Within r²SCAN, O6PdRaTe (#149) is found to have a ΔE_hull of 0.0 meV/atom, a cohesive energy of the solid of 4.24 eV atom⁻¹, a density of 6.46 g/cm³ and a formation energy per atom including spin-orbit coupling of -1.472 eV atom⁻¹.